formula  space group  case  method  d_min(Gd–P), q = 0 [Å]  off-centre displacement of the Gd atom at charge 0 [Å]
GaAl3P4  P-43m  Gd on Ga's site, an ordered alloy  r²SCAN  2.68  0.03